Task: estimate the optB88-vdW result for the (1 0 0) HZO surface (space group I4̄m2) (t_film = 6.0 Å) (remark: doubtful: it includes the strain energy of another functional's geometry).
Answer: surface energy 1.21 J/m^2